Relaxed structures from a DFT study of As on Al's site near the interface of Al2O3 on cation-terminated In0.5Ga0.5As(001)

They can include metastable forms and reference structures, such as a clean host or a free molecule. Learned potentials proposed many of the starting structures, and made any amorphous part.

A periodic cell (Al57As49Ga28H2In28O98, charge +1, net moment 1 μB), relaxed in HSE06:
262
Lattice="11.849 0 0 0 11.7451 0 0.4268 0.5867 31.418" pbc="T T T"
In 0.474 0.118 0.116
Ga 9.055 3.134 0.091
In 6.485 5.628 0.091
O 7.874 10.589 0.147
Ga 2.615 3.335 0.22
In 11.4 6.567 0.23
In 6.131 0.044 0.493
Ga 2.893 9.168 0.894
Ga 8.974 9.26 0.857
As 4.371 4.712 1.539
As 7.641 1.806 1.67
As 10.249 4.697 1.654
As 1.687 1.697 1.835
As 1.518 7.446 1.812
As 7.534 7.465 1.775
As 10.553 10.766 1.891
As 4.428 10.617 2.037
In 0.045 3.228 3.141
In 5.931 3.262 3.105
Ga 9.031 0.366 3.234
Ga 3.099 6.082 3.194
Ga 8.901 6.072 3.26
In 6.012 8.962 3.319
In 0.092 9.102 3.324
Ga 3.021 0.361 3.407
As 1.695 4.637 4.645
As 7.653 10.543 4.638
As 4.481 1.797 4.738
As 10.328 1.833 4.723
As 7.534 4.627 4.703
As 4.346 7.581 4.739
As 10.319 7.568 4.688
As 1.695 10.547 4.788
In 6.063 0.248 6.15
In 0.119 6.132 6.135
Ga 8.983 9.076 6.144
In 11.913 0.31 6.174
Ga 3.057 3.224 6.172
Ga 8.944 3.228 6.196
In 5.996 6.137 6.183
Ga 3.048 9.084 6.233
As 1.694 1.754 7.634
As 10.356 4.686 7.623
As 7.605 7.631 7.621
As 10.34 10.545 7.622
As 4.453 10.555 7.641
As 7.617 1.728 7.656
As 4.414 4.673 7.654
As 1.676 7.602 7.654
Ga 3.071 0.282 9.088
Ga 8.994 0.261 9.109
In 6.024 3.211 9.115
In 11.945 3.216 9.108
Ga 3.06 6.143 9.106
Ga 8.999 6.167 9.072
In 6.026 9.086 9.123
In 11.927 9.084 9.103
As 7.639 4.709 10.547
As 1.687 10.56 10.544
As 4.435 1.739 10.574
As 10.373 1.724 10.577
As 1.681 4.704 10.573
As 4.447 7.582 10.575
As 10.363 7.593 10.58
As 7.632 10.543 10.585
In 6.074 0.311 12.041
Ga 3.062 3.233 11.999
Ga 9.019 3.247 11.995
Ga 8.986 9.046 12.033
Ga 3.04 9.058 11.968
In 11.972 0.266 12.064
In 6.075 6.157 12.073
In 11.964 6.157 12.089
As 4.438 10.506 13.377
As 1.692 1.816 13.489
As 7.66 1.839 13.481
As 10.39 4.648 13.545
As 4.451 4.665 13.484
As 1.708 7.654 13.544
As 10.353 10.501 13.486
As 7.677 7.594 13.585
Ga 3.112 12.017 14.76
Ga 9.036 0.323 14.862
Ga 3.108 6.142 14.933
In 6.025 9.139 14.921
In 6.021 3.229 15.002
In 11.863 9.02 15.033
In 11.975 3.23 15.086
Ga 9.042 6.066 15.059
As 1.656 10.696 16.229
As 4.542 1.518 16.326
As 7.506 10.809 16.274
As 4.56 7.543 16.408
As 10.417 1.608 16.48
As 1.82 4.71 16.472
As 7.672 4.563 16.559
As 10.443 7.446 16.636
Ga 2.94 9.023 17.413
Ga 8.836 9.139 17.4
Ga 3.149 2.959 17.66
In 6.465 6.439 17.899
In 0.479 0.527 17.984
Ga 8.916 2.828 17.994
In 6.101 0.447 18.237
In 0.513 6.178 18.24
O 1.582 7.965 18.187
O 7.38 8.243 18.215
O 1.688 2.145 18.582
O 7.894 1.491 18.912
O 4.42 3.378 18.985
H 9.685 3.699 19.033
O 2.87 9.988 19.101
O 8.856 10.15 19.066
O 4.331 0.734 19.583
O 3.525 6.037 19.563
Al 1.434 8.953 19.611
Al 7.249 9.372 19.574
O 5.766 10.338 19.58
O 0.811 4.642 19.743
Al 4.732 4.864 19.868
O 6.213 5.871 19.942
O 11.6 9.342 19.884
O 11.711 11.774 19.907
Al 1.226 2.97 20.061
Al 10.279 10.637 20.077
Al 4.075 10.82 20.115
O 11.824 6.961 20.506
Al 4.43 2.252 20.57
Al 8.081 1.444 20.722
O 11.547 2.496 20.811
O 6.337 2.147 20.89
Al 3.22 6.824 21.029
O 2.334 8.303 20.992
O 7.312 8.307 20.959
O 9.659 0.484 21.107
O 2.664 2.939 21.101
Al 0.558 5.52 21.22
O 4.849 3.984 21.427
Al 11.086 8.352 21.353
O 9.701 9.608 21.437
O 8.628 3.061 21.496
Al 11.487 0.823 21.596
Al 6.372 6.837 21.553
O 3.229 10.626 21.803
Al 10.359 3.249 21.907
Al 6.763 3.605 21.921
O 7.424 11.867 21.879
O 2.205 5.672 22.009
O 4.643 6.941 22.065
O 4.371 1.177 22.16
O 11.042 4.882 22.197
Al 8.515 8.589 22.328
O 1.289 0.911 22.371
Al 3.136 4.077 22.442
O 7.015 5.318 22.455
O 9.893 7.401 22.47
Al 2.214 9.254 22.492
Al 6.053 1.017 22.563
O 0.4 8.99 22.581
Al 9.056 11.414 22.741
Al 2.924 12.133 22.787
O 10.922 11.399 23.058
O 11.043 2.296 23.242
O 7.242 7.584 23.167
O 6.591 2.592 23.345
Al 10.362 6.003 23.386
O 1.638 3.726 23.589
O 8.517 9.87 23.627
O 4.182 4.771 23.718
O 2.972 8.152 23.686
Al 1.067 2.036 23.775
Al 3.836 6.576 23.807
Al 11.833 10.164 23.845
O 8.897 1.05 23.929
As 7.405 6.038 24.118
O 1.801 10.335 24.108
O 9.037 5.123 24.207
O 2.823 1.297 24.338
O 6.224 12.101 24.349
O 11.775 6.364 24.416
Al 7.394 1.658 24.56
Al 1.217 5.067 24.693
Al 10.341 1.598 24.873
O 5.213 6.78 24.887
Al 2.518 9.059 25.131
Al 8.099 9.098 25.15
O 12.114 1.421 25.224
O 6.823 4.634 25.22
O 10.981 9.379 25.229
Al 5.009 4.714 25.285
O 2.616 5.934 25.254
O 8.695 7.424 25.404
O 6.341 9.511 25.424
Al 11.667 7.75 25.66
O 10.244 3.298 25.767
Al 8.573 4.023 25.77
Al 3.684 1.497 25.881
Al 6.044 11.225 25.873
O 7.856 2.419 26.017
O 4.593 3.07 25.982
Al 5.38 8.138 26.015
O 1.353 8.36 26.221
O 0.991 4.316 26.282
O 3.767 8.818 26.319
O 9.772 12.189 26.286
O 4.558 11.835 26.523
O 8.619 9.701 26.727
Al 10.306 10.468 26.742
Al 0.743 0.998 26.829
O 10.957 6.737 26.921
Al 2.573 5.116 27.029
O 4.491 5.373 26.961
Al 9.156 6.713 26.961
O 12.112 11.114 27.045
O 2.379 1.482 27.115
Al 11.422 3.595 27.067
O 8.681 5.045 27.229
O 6.501 7.457 27.207
O 6.939 12.012 27.225
Al 8.459 1.25 27.384
Al 2.598 8.103 27.658
Al 4.805 3.674 27.757
O 11.551 2.019 27.858
O 1.798 6.476 27.926
Al 7.58 8.843 28.084
O 3.043 3.811 28.201
Al 5.536 6.317 28.231
O 10.814 9.462 28.244
Al 11.96 6.231 28.333
O 8.812 7.486 28.444
Al 5.406 12.122 28.387
O 4.875 2.099 28.471
O 8.676 2.684 28.47
O 6.216 4.617 28.506
O 4.097 7.526 28.498
O 6.003 9.694 28.457
O 11.681 4.506 28.609
Al 12.221 10.397 28.64
Al 7.959 4.232 28.736
O 1.956 9.521 28.727
Al 3.044 1.951 28.761
O 9.248 12.084 28.858
O 3.694 11.903 29.14
Al 10.637 1.348 29.262
Al 9.954 8.464 29.459
Al 5.158 8.556 29.477
O 8.416 9.525 29.518
O 11.345 7.15 29.632
O 11.794 11.748 29.732
O 6.13 7.107 29.824
Al 3.019 10.487 29.798
Al 8.076 11.184 29.816
O 1.672 2.142 29.901
O 6.512 12.035 29.852
Al 0.599 3.561 29.983
O 8.285 4.754 30.442
O 10.86 2.689 30.521
H 4.074 3.293 30.641
O 4.165 9.398 30.615
O 1.445 4.672 31.026
O 10.434 8.786 31.168
O 2.143 10.801 31.277

A periodic cell (Al57As49Ga28H2In28O98), relaxed in HSE06:
262
Lattice="11.849 0 0 0 11.7451 0 0.4268 0.5867 31.418" pbc="T T T"
In 0.527 0.045 0.051
Ga 9.247 3.087 0.266
Ga 2.756 3.203 0.319
In 6.243 0.06 0.362
In 11.437 6.628 0.405
Ga 3.042 9.128 0.723
Ga 8.999 9.238 0.696
As 4.476 4.691 1.483
As 7.614 7.372 1.643
As 7.724 1.736 1.701
As 10.378 4.676 1.781
As 1.651 7.484 1.795
As 10.544 10.733 1.835
As 1.731 1.564 1.862
As 4.535 10.592 1.922
In 5.992 3.222 3.069
In 0.162 3.15 3.176
Ga 8.918 6.034 3.249
Ga 3.184 6.061 3.151
In 6.098 8.909 3.182
Ga 9.08 0.301 3.258
In 0.123 9.101 3.27
Ga 3.093 0.244 3.374
As 1.776 4.624 4.631
As 7.675 10.481 4.618
As 4.516 1.752 4.694
As 10.372 1.796 4.73
As 7.558 4.593 4.7
As 4.426 7.578 4.682
As 10.351 7.553 4.652
As 1.726 10.499 4.78
In 6.088 0.211 6.115
Ga 3.109 3.189 6.148
In 0.146 6.104 6.093
Ga 9.014 9.045 6.127
In 0.103 0.275 6.168
Ga 8.974 3.199 6.184
In 6.021 6.118 6.158
Ga 3.085 9.038 6.198
As 1.716 1.744 7.621
As 7.626 1.704 7.636
As 4.437 4.66 7.64
As 10.373 4.675 7.606
As 1.694 7.576 7.628
As 7.623 7.609 7.61
As 4.459 10.537 7.619
As 10.355 10.526 7.612
Ga 9 0.247 9.093
Ga 3.076 0.266 9.075
In 6.037 3.194 9.097
In 11.949 3.199 9.092
Ga 3.063 6.123 9.089
Ga 9.006 6.149 9.064
In 6.029 9.067 9.1
In 11.941 9.062 9.082
As 7.632 4.699 10.546
As 1.671 10.56 10.537
As 4.423 1.744 10.559
As 10.361 1.722 10.569
As 1.668 4.704 10.559
As 4.431 7.581 10.563
As 10.356 7.593 10.569
As 7.618 10.54 10.566
In 6.055 0.312 12.02
Ga 3.036 3.234 11.987
Ga 9 3.236 12.004
Ga 3.015 9.055 11.964
Ga 8.969 9.053 12.017
In 11.947 0.264 12.066
In 6.052 6.151 12.06
In 11.948 6.155 12.079
As 4.392 10.538 13.36
As 1.648 1.841 13.484
As 7.624 1.826 13.488
As 4.409 4.677 13.475
As 10.365 4.661 13.54
As 1.658 7.673 13.547
As 10.31 10.511 13.491
As 7.643 7.612 13.565
Ga 3.062 0.3 14.76
Ga 8.986 0.313 14.896
Ga 3.041 6.143 14.924
In 5.989 9.177 14.884
In 5.959 3.218 14.989
Ga 9.009 6.091 15.041
In 11.934 3.252 15.106
In 11.802 9.034 15.057
As 1.566 10.758 16.224
As 4.481 1.526 16.34
As 7.448 10.795 16.324
As 4.479 7.617 16.353
As 10.35 1.633 16.497
As 7.621 4.586 16.498
As 1.742 4.766 16.5
As 10.356 7.483 16.661
Ga 2.875 9.1 17.397
Ga 8.74 9.144 17.529
Ga 3.044 2.966 17.642
In 6.394 6.502 17.742
In 0.379 0.553 18.047
Ga 8.842 2.877 17.994
O 1.493 8.061 18.149
In 6.066 0.456 18.27
In 0.417 6.259 18.294
O 7.362 8.193 18.426
O 1.589 2.185 18.588
O 7.814 1.556 18.937
O 4.315 3.389 18.958
H 9.599 3.774 19.012
O 2.808 10.099 19.066
O 8.743 10.194 19.16
O 3.44 6.129 19.421
O 4.372 0.781 19.624
Al 1.322 9.085 19.551
O 0.653 4.699 19.744
O 6.108 5.835 19.722
O 5.722 10.295 19.677
Al 4.582 4.901 19.775
Al 7.215 9.354 19.776
O 11.473 9.396 19.834
O 11.629 11.825 19.979
Al 1.12 3.04 20.062
Al 4.046 10.861 20.126
Al 10.184 10.692 20.164
O 11.702 7.005 20.434
Al 4.345 2.356 20.596
Al 8.019 1.534 20.744
O 11.44 2.573 20.801
O 6.284 2.363 20.936
Al 3.082 6.902 20.884
O 2.238 8.404 20.901
O 9.554 0.514 21.144
O 2.563 3.022 21.079
Al 0.396 5.588 21.248
Al 6.306 6.742 21.237
O 7.253 8.259 21.225
Al 10.992 8.373 21.336
O 4.672 4.171 21.402
O 8.621 3.139 21.486
O 9.602 9.593 21.475
Al 11.393 0.934 21.672
O 2.095 5.757 21.84
O 4.647 7.137 21.812
O 3.202 10.707 21.766
Al 6.895 3.779 21.907
O 7.301 12.034 21.91
Al 10.331 3.369 21.97
O 4.305 1.319 22.172
O 7.08 5.533 22.245
O 10.96 4.978 22.316
O 1.242 0.957 22.364
Al 3.034 4.258 22.387
Al 2.116 9.363 22.4
O 9.92 7.413 22.527
Al 8.541 8.548 22.529
O 0.319 9.109 22.485
Al 5.989 1.275 22.601
Al 2.88 0.446 22.786
Al 8.898 11.519 22.806
O 10.776 11.479 23.128
O 11.042 2.283 23.191
O 6.588 2.878 23.388
Al 4.103 6.968 23.514
O 1.688 3.764 23.631
O 2.89 8.233 23.552
O 3.961 5.199 23.661
Al 10.329 6.128 23.704
O 8.348 9.959 23.654
Al 1.077 2.07 23.793
Al 11.765 10.234 23.809
O 8.793 1.199 23.944
O 7.622 7.596 23.991
O 1.734 10.431 23.975
O 8.872 4.957 24.152
O 6.149 0.63 24.335
O 2.793 1.356 24.332
As 7.274 5.853 24.294
O 12.043 6.29 24.395
Al 7.351 1.906 24.622
Al 10.357 1.531 24.808
Al 1.303 4.995 24.869
O 4.894 7.09 25.035
Al 2.394 9.149 25.011
Al 7.774 9.096 25.117
O 12.125 1.342 25.19
O 11.105 9.455 25.238
O 9.884 7.059 25.262
Al 4.34 5.144 25.431
O 6.132 9.704 25.452
O 10.296 3.162 25.671
Al 11.589 7.65 25.659
O 2.68 5.555 25.845
Al 5.919 11.408 25.772
Al 3.614 1.709 25.862
O 4.461 3.306 25.913
Al 8.805 4.054 25.905
O 7.791 2.622 26.13
O 1.382 8.229 26.098
O 3.594 9.337 26.173
O 9.737 12.115 26.183
O 7.896 5.628 26.298
Al 5.107 8.376 26.293
O 0.814 4.171 26.351
O 4.544 12.107 26.522
O 8.701 9.506 26.577
Al 10.356 10.401 26.677
Al 0.702 1.091 26.86
Al 9.533 6.41 26.906
O 5.135 5.441 26.984
O 6.696 7.75 26.963
O 2.341 1.649 27.139
O 11.295 6.665 27.147
O 12.066 11.198 27.119
O 6.919 12.041 27.121
Al 11.216 3.646 27.211
Al 8.506 1.065 27.357
Al 2.136 4.931 27.449
Al 2.541 8.245 27.538
O 9.64 4.599 27.583
Al 5.005 3.808 27.692
Al 6.6 6.095 27.713
O 11.459 2.029 27.913
O 4.274 8.013 27.969
Al 7.848 8.703 27.998
O 1.932 6.604 28.209
O 10.92 9.311 28.197
Al 5.448 0.561 28.306
O 3.241 3.917 28.324
O 8.924 7.243 28.298
O 4.963 2.238 28.436
O 6.773 4.414 28.43
Al 12.121 6.26 28.601
O 8.925 2.332 28.657
O 12.205 4.485 28.699
O 1.926 9.59 28.681
O 6.455 9.73 28.691
Al 12.17 10.427 28.676
O 9.196 11.731 28.707
Al 3.144 2.027 28.756
Al 8.396 3.971 28.881
O 3.799 11.943 29.069
Al 10.437 1.292 29.236
Al 5.343 8.466 29.265
Al 10.104 8.303 29.447
O 6.293 6.952 29.475
O 8.628 9.249 29.535
Al 3.131 10.474 29.649
Al 7.848 10.843 29.606
O 6.553 12.127 29.741
O 11.678 11.746 29.786
O 1.781 2.071 29.918
O 11.229 6.906 29.873
Al 0.72 3.466 30.124
O 4.257 9.283 30.42
O 8.512 4.631 30.538
O 10.929 2.678 30.58
H 4.192 3.088 30.76
O 10.662 8.858 31.137
O 1.565 4.521 31.225
O 2.282 10.788 31.161
In 6.979 6.14 31.276
O 8.156 10.956 31.386

A periodic cell (Al57As49Ga28H2In28O98, charge -1, net moment 1 μB), relaxed in HSE06:
262
Lattice="11.849 0 0 0 11.7451 0 0.4268 0.5867 31.418" pbc="T T T"
In 0.521 0.056 0.057
Ga 9.289 3.043 0.235
In 6.245 0.054 0.363
Ga 2.747 3.291 0.403
In 11.399 6.612 0.441
Ga 3.026 9.124 0.74
Ga 8.951 9.218 0.772
As 4.353 4.843 1.563
As 7.685 1.78 1.692
As 7.518 7.426 1.701
As 10.319 4.674 1.805
As 1.59 7.523 1.834
As 10.501 10.77 1.837
As 1.69 1.595 1.875
As 4.509 10.616 1.931
In 5.917 3.309 3.016
In 0.119 3.177 3.2
Ga 3.056 6.075 3.241
In 6.066 8.957 3.241
Ga 9.023 0.336 3.259
Ga 8.852 6.088 3.253
In 0.071 9.151 3.283
Ga 3.059 0.277 3.376
As 4.481 1.805 4.687
As 10.32 1.819 4.745
As 1.673 4.647 4.723
As 7.507 4.619 4.701
As 4.358 7.621 4.716
As 10.307 7.59 4.672
As 7.628 10.541 4.668
As 1.692 10.533 4.796
In 6.035 0.275 6.131
In 11.914 6.147 6.145
Ga 8.971 9.081 6.139
In 11.911 0.305 6.17
Ga 3.066 3.211 6.165
Ga 8.92 3.23 6.187
In 5.971 6.15 6.152
Ga 3.044 9.073 6.224
As 1.676 1.764 7.642
As 10.306 4.7 7.639
As 7.578 7.632 7.621
As 4.419 10.581 7.64
As 10.32 10.556 7.63
As 7.585 1.742 7.664
As 4.399 4.689 7.653
As 1.65 7.61 7.657
Ga 3.036 0.293 9.093
Ga 8.965 0.276 9.1
In 5.998 3.233 9.112
In 11.909 3.228 9.094
Ga 3.027 6.15 9.096
Ga 8.95 6.177 9.084
In 5.991 9.099 9.099
In 11.902 9.095 9.1
As 10.33 1.748 10.582
As 4.389 1.773 10.573
As 1.635 4.727 10.568
As 7.593 4.725 10.576
As 4.401 7.607 10.571
As 10.318 7.619 10.582
As 1.638 10.584 10.56
As 7.588 10.562 10.575
In 6.027 0.337 12.019
Ga 3.005 3.259 11.994
Ga 8.972 3.258 12.013
Ga 2.987 9.075 11.97
Ga 8.939 9.078 12.026
In 11.915 0.291 12.076
In 6.017 6.184 12.073
In 11.916 6.179 12.078
As 4.37 10.557 13.36
As 7.602 1.841 13.494
As 1.624 1.861 13.493
As 4.382 4.697 13.484
As 10.343 4.68 13.547
As 10.286 10.531 13.502
As 7.622 7.632 13.578
As 1.632 7.689 13.55
Ga 3.043 0.318 14.757
Ga 8.966 0.335 14.903
Ga 3.017 6.162 14.925
In 5.97 9.204 14.883
In 5.939 3.235 14.985
Ga 8.993 6.109 15.046
In 11.915 3.274 15.109
In 11.78 9.047 15.059
As 1.552 10.768 16.22
As 4.475 1.529 16.333
As 4.462 7.638 16.344
As 7.441 10.803 16.333
As 10.337 1.651 16.502
As 7.605 4.597 16.494
As 1.731 4.777 16.501
As 10.351 7.489 16.668
Ga 2.868 9.12 17.394
Ga 8.735 9.147 17.532
Ga 3.038 2.969 17.626
In 6.377 6.519 17.72
In 0.367 0.555 18.041
Ga 8.833 2.897 17.994
O 1.489 8.08 18.146
In 6.071 0.462 18.267
In 0.429 6.268 18.303
O 7.357 8.195 18.423
O 1.585 2.182 18.568
O 7.826 1.554 18.933
O 4.309 3.393 18.938
H 9.582 3.798 19.013
O 2.811 10.115 19.066
O 8.746 10.186 19.166
O 3.402 6.13 19.407
O 4.394 0.786 19.625
Al 1.329 9.097 19.553
O 0.65 4.685 19.738
O 6.071 5.854 19.682
O 5.726 10.286 19.682
Al 4.558 4.91 19.754
Al 7.217 9.342 19.785
O 11.474 9.38 19.835
Al 1.124 3.028 20.048
O 11.646 11.802 19.975
Al 4.061 10.864 20.126
Al 10.191 10.674 20.167
O 11.71 6.993 20.43
Al 4.354 2.376 20.592
Al 8.041 1.516 20.737
O 11.453 2.545 20.787
O 6.312 2.389 20.937
Al 3.084 6.899 20.883
O 2.248 8.408 20.896
O 9.571 0.487 21.141
O 2.55 2.994 21.075
Al 0.408 5.576 21.241
Al 6.317 6.712 21.218
O 7.259 8.242 21.228
Al 11.002 8.36 21.339
O 4.622 4.176 21.371
O 8.674 3.103 21.482
O 9.608 9.576 21.48
Al 11.415 0.911 21.67
O 2.096 5.752 21.837
O 4.656 7.122 21.798
O 3.227 10.702 21.768
Al 6.996 3.77 21.915
O 7.311 12.029 21.896
Al 10.371 3.346 21.969
O 4.327 1.329 22.159
O 7.115 5.505 22.17
O 10.985 4.958 22.313
O 1.263 0.929 22.36
Al 3.035 4.249 22.373
Al 2.132 9.358 22.402
O 9.938 7.395 22.526
Al 8.549 8.522 22.535
O 0.332 9.098 22.48
Al 6.01 1.288 22.589
Al 2.912 0.447 22.772
Al 8.909 11.492 22.801
O 10.79 11.458 23.135
O 11.074 2.251 23.179
O 6.631 2.872 23.382
Al 4.126 6.952 23.502
O 2.911 8.219 23.542
O 1.702 3.745 23.624
O 3.966 5.187 23.654
Al 10.354 6.11 23.698
O 8.355 9.941 23.652
Al 1.102 2.047 23.788
Al 11.783 10.214 23.816
O 8.813 1.17 23.936
O 7.659 7.581 24.021
O 1.748 10.409 23.976
O 8.907 4.933 24.142
O 6.162 0.627 24.319
O 2.823 1.345 24.321
As 7.312 5.85 24.385
O 12.073 6.273 24.386
Al 7.376 1.888 24.615
Al 10.39 1.478 24.792
Al 1.333 4.98 24.862
O 4.916 7.079 25.023
Al 2.419 9.131 25.006
Al 7.786 9.084 25.127
O 12.16 1.293 25.175
O 11.128 9.425 25.24
O 9.922 7.031 25.257
Al 4.362 5.135 25.423
O 6.146 9.702 25.435
O 10.343 3.11 25.643
Al 11.622 7.626 25.658
O 2.704 5.545 25.841
Al 5.939 11.402 25.757
Al 3.643 1.701 25.854
O 4.491 3.297 25.899
Al 8.865 4.024 25.858
O 7.824 2.621 26.104
O 1.414 8.207 26.095
O 7.91 5.624 26.234
O 3.619 9.339 26.159
O 9.769 12.074 26.168
O 0.843 4.155 26.343
Al 5.125 8.373 26.283
O 4.57 12.101 26.514
O 8.721 9.489 26.578
Al 10.378 10.367 26.687
Al 0.739 1.054 26.848
Al 9.571 6.398 26.899
O 6.724 7.74 26.916
O 5.159 5.433 26.976
O 2.371 1.633 27.125
O 12.097 11.163 27.113
O 6.948 12.035 27.096
Al 11.25 3.61 27.192
O 11.327 6.661 27.154
Al 8.548 1.023 27.342
Al 2.161 4.92 27.445
O 9.67 4.589 27.498
Al 2.559 8.229 27.543
Al 5.04 3.796 27.681
Al 6.599 6.11 27.742
O 11.505 1.997 27.896
O 4.291 8.007 27.954
Al 7.849 8.682 27.994
O 1.954 6.583 28.21
O 10.931 9.295 28.214
Al 5.476 0.545 28.299
O 3.269 3.903 28.307
O 8.931 7.217 28.28
O 4.992 2.227 28.428
O 6.826 4.406 28.392
O 8.993 2.302 28.582
Al 12.143 6.243 28.615
Al 3.172 2.017 28.749
O 12.207 4.463 28.694
O 1.952 9.573 28.683
O 6.452 9.729 28.664
Al 12.196 10.4 28.677
O 9.224 11.701 28.702
Al 8.454 3.933 28.813
O 3.824 11.931 29.059
Al 10.48 1.262 29.222
Al 5.347 8.466 29.266
O 6.303 6.965 29.417
Al 10.102 8.293 29.472
O 8.62 9.228 29.521
Al 7.867 10.83 29.61
Al 3.146 10.474 29.658
O 6.58 12.123 29.729
O 11.711 11.718 29.777
O 1.817 2.06 29.908
O 11.271 6.932 29.877
Al 0.749 3.446 30.122
O 8.729 4.556 30.411
O 4.261 9.276 30.428
O 10.99 2.597 30.586
H 4.182 3.164 30.839
O 1.543 4.532 31.221
In 7.005 6.031 31.239
O 10.591 8.82 31.186
O 2.286 10.796 31.16
O 8.155 10.949 31.386
